At the HSE06 ΔSCF on r²SCAN+rVV10 geometries level, a C atom (in C5H7O2; bonded to 3 H and C; one of 2 alike) of reacted acetylacetone (enol) (split into C5H7O2 (on Al) and H (on O)) on clean (0001) face of Al2O3 in the alpha phase (areal coverage of 0.73 per square nanometer) (remark: other products may be lower) shows a BE(C 1s) relative to E_vac of the surface prior to adsorption (single-line experimental calibration) of 290.40 eV.
At the DFT (r2SCAN) level, an O atom (bonded to 2 In and 1 Ga; 1.73 Å from the defect) at interstitial H (charge +1; as a hydroxyl; nearest metals Zn at 2.5 Å, In at 2.5 Å, In at 2.6 Å, Ga at 2.7 Å and In at 3.1 Å) in a-In–Ga–Zn–O with cation ratio In:Ga:Zn = 2:1:1 (remark: not checked against measurements; a learned potential made the glass; without the cell's charged background, about 0.2 eV higher per unit of positive charge; with the core hole its sign may differ) shows an initial-state contribution to the O 1s binding energy shift from the average over O atoms in the defect-free film of 0.25 eV and a defect-induced initial-state shift in the O 1s binding energy of the same atom of 0.44 eV.